Simulation summary

DFT (r2SCAN) predicts that W₂RhB₂ (P4/mbm) has a nearest neighbours (B–B) of 1.80 Å, a nearest neighbours (Rh–B) of 2.22 Å and a nearest neighbours (W–B) of 2.42 Å.

r2SCAN+rVV10 predicts that UV₂Se₆ (C2/m) has a sizes of spin moments (with spin-orbit coupling, U) of 0.97 μB, a sizes of spin moments (with spin-orbit coupling, V) of 1.54 μB, a sizes of spin moments (with spin-orbit coupling, Se) of 0.11 μB and a net spin moment (with spin-orbit coupling) of 3.93 μB per formula unit.